First-principles data

tetragonal Cd2 Pb1 Sb4 Si1 in I4̄2m, tetragonal was studied in PET-OMat-S (machine-learned potential), where its bulk elastic modulus equals 37 GPa.
Within PET-OMat-S (machine-learned potential), monoclinic Cu8 Mn2 Pt1 in C2/m, monoclinic (remark: not the ground state) is found to have a bulk elastic modulus of 135 GPa.
triclinic Rb2 S1 Sb2 Se3 in P1, triclinic was studied in MACE-MPA-0 (machine-learned potential), where its bulk elastic modulus equals 12 GPa.
Within r2SCAN, Li7Sn in P-1 is found to have a bulk elastic modulus of 20 GPa.
Within PET-OMat-S (machine-learned potential), tetragonal Cr1 Mn3 Zr4 in P4/mmm, tetragonal is found to have a bulk elastic modulus of 122 GPa.
orthorhombic Se1 Te3 Zr1 in Ama2, orthorhombic was studied in SevenNet-l3i5 (machine-learned potential), where its bulk elastic modulus equals 19 GPa.
Within r2SCAN, cubic Co1 Nb1 Ta1 Ti1 in F4̄3m, cubic (using the TiTaMoCo cell parameters) is found to have a bulk elastic modulus of 183 GPa.
Within PET-OMat-S (machine-learned potential), rhombohedral Al3 N4 Sc1 in R3m, rhombohedral is found to have a bulk elastic modulus of 170 GPa.
monoclinic Hf2 O3 in C2/m, monoclinic was studied in PBEsol, where its bulk elastic modulus equals 155 GPa.
Within PET-OMAD-S (machine-learned potential), ZrTaV4 in Cm is found to have a bulk elastic modulus of 150 GPa.
rhombohedral I3 In1 K1 in R3̄, rhombohedral was studied in N12, where its bulk elastic modulus equals 11 GPa.
monoclinic Cd2 Hg3 S6 Zn1 in Cm, monoclinic was studied in Stillinger-Weber (force field), where its bulk elastic modulus equals 66 GPa.
orthorhombic Ag1 Au2 Ca1 In3 Y2 in Imm2, orthorhombic was studied in PET-MAD-S 1.6 (machine-learned potential), where its bulk elastic modulus equals 68 GPa.
triclinic C₆H₁₁NS₅ in P1, triclinic was studied in r2SCAN+D3(BJ), where its bulk elastic modulus equals 11 GPa.
monoclinic Hf1 Ni3 Pd1 Sb4 Zr2 in Pm, monoclinic was studied in SevenNet-l3i5 (machine-learned potential), where its bulk elastic modulus equals 96 GPa.
Bi4Te3S3 in Cm was studied in PET-OMAD-S+D3(BJ) (machine-learned potential), where its bulk elastic modulus equals 40 GPa.